1. Sn<sub>2</sub>GeW<sub>3</sub>O<sub>15</sub> in #8: DFT-PBE (remark: doubtful: it includes the strain energy of another functional's geometry) mixing energy relative to SnWO<sub>5</sub> and GeWO<sub>5</sub> in the Cm structure -3.177 meV per atom